bare Ru(0001), surface Ru atom (bonded to H and 9 Ru; level with the adsorbate-free surface's top heavy atom; one of 2 alike) beside reacted SiH(NMe2)3 (split into C6H18N3Si (on Ru) and H (on Ru)), coverage 0.99 per nm² by RPBE ΔSCF on r²SCAN+rVV10 geometries (remark: its lab check passed, but had no case like this; other products may be lower) -> Ru 3d5/2 core-level binding energy (CLBE, Fermi-level reference, aligned to one measured peak) 279.62 eV, Ru 3d5/2 BE shift from the substrate signal -0.38 eV